Calculated properties

formula  symmetry  functional  RI (long-wavelength limit)  high-frequency dielectric constant  n(589 nm)  double refraction at long wavelengths  birefringence Δn at 589 nm  Abbe number
HgScC2O6  P-1, no. 2  r2SCAN shifted to the HSE06 gap  1.93  3.73  2.00  0.278  0.348  17